{"compound": "C8H3Cl2FN2", "space_group": "P21/c", "method": "r²SCAN+rVV10", "conduction-band effective mass along a [m_e]": 6.2, "me* (⊥ ab) [m_e]": 15, "electron m* (∥ b) [m_e]": 21}